Crystal & Symmetry & Method & Result \\
\hline
monoclinic Y$_2$Pd$_2$Cu & C2/m & r2SCAN & electrons per atom (filled shells, Y 4d) 2.0; band centre from the Fermi level (filled shells, Y 4d) -2.27 eV; electrons per atom (filled shells, Pd 4d) 9.3; band centre from the Fermi level (filled shells, Pd 4d) -3.25 eV; electrons per atom (filled shells, Cu 3d) 9.7; band centre from the Fermi level (filled shells, Cu 3d) -3.11 eV \\
hexagonal YFe$_3$Ga$_2$ & P6/mmm & r2SCAN & electrons per atom (filled shells, Ga 4p) 2.5; band centre from the Fermi level (filled shells, Ga 4p) -3.18 eV \\
orthorhombic Rh$_2$SbAs & Pmc2$_1$ & r2SCAN & electrons per atom (filled shells, Rh 4d) 8.4; band centre from the Fermi level (filled shells, Rh 4d) -3.14 eV; electrons per atom (filled shells, Sb 5s) 1.6; band centre from the Fermi level (filled shells, Sb 5s) -10.48 eV; electrons per atom (filled shells, Sb 5p) 3.1; band centre from the Fermi level (filled shells, Sb 5p) -4.51 eV \\
trigonal MgZn$_4$S$_5$ & P3m1 & r2SCAN & electrons per atom (filled shells, Zn 3d) 10; band centre from the valence band top (filled shells, Zn 3d) -6.05 eV; electrons per atom (filled shells, S 3p) 5.3; band centre from the valence band top (filled shells, S 3p) -2.40 eV \\
rhombohedral Na$_2$AgYBr$_6$ & R3 & r2SCAN+rVV10 & electrons per atom (filled shells, Ag 4d) 9.9; band centre from the valence band top (filled shells, Ag 4d) -1.69 eV; electrons per atom (filled shells, Y 4d) 1.7; electrons per atom (filled shells, Br 4p) 5.5; band centre from the valence band top (filled shells, Br 4p) -1.84 eV \\
Ti4TaN4 & I4/m & r2SCAN & electrons per atom (filled shells, Ti 3d) 2.6; band centre from the Fermi level (filled shells, Ti 3d) -3.31 eV; electrons per atom (filled shells, Ta 5d) 3.6; band centre from the Fermi level (filled shells, Ta 5d) -3.10 eV; electrons per atom (filled shells, N 2p) 4.2; band centre from the Fermi level (filled shells, N 2p) -5.62 eV \\
Sc4CuZnAl2 & R-3m & r2SCAN & electrons per atom (filled shells, Al 3p) 2.9; band centre from the Fermi level (filled shells, Al 3p) -2.16 eV \\
monoclinic Ba$_2$Cu$_2$PuS$_5$ & C2/m & r2SCAN & electrons per atom (filled shells, Ba 5p) 6.0; band centre from the valence band top (filled shells, Ba 5p) -12.82 eV; electrons per atom (filled shells, Cu 3d) 9.7; band centre from the valence band top (filled shells, Cu 3d) -2.09 eV; electrons per atom (filled shells, Pu 6d) 2.5; electrons per atom (filled shells, Pu 5f) 5.1 \\
trigonal AgTaMoO$_6$ & P-31c & r2SCAN & electrons per atom (filled shells, O 2p) 4.8; band centre from the valence band top (filled shells, O 2p) -3.86 eV \\
C10H17NO3 & P21 & r2SCAN+rVV10 & electrons per atom (filled shells, C 2p) 2.7; band centre from the valence band top (filled shells, C 2p) -4.79 eV; electrons per atom (filled shells, H 1s) 0.7; band centre from the valence band top (filled shells, H 1s) -4.86 eV; electrons per atom (filled shells, O 2p) 4.5; band centre from the valence band top (filled shells, O 2p) -3.49 eV \\
monoclinic C$_5$H$_3$NO$_5$ & C2/c & r2SCAN+rVV10 & electrons per atom (filled shells, N 2p) 1.8; band centre from the valence band top (filled shells, N 2p) -7.59 eV \\
monoclinic MgTi$_3$Se$_6$ & P2$_1$/m & r2SCAN+rVV10 & electrons per atom (filled shells, Ti 3d) 2.7; band centre from the Fermi level (filled shells, Ti 3d) -2.76 eV; electrons per atom (filled shells, Se 4p) 4.7; band centre from the Fermi level (filled shells, Se 4p) -3.55 eV \\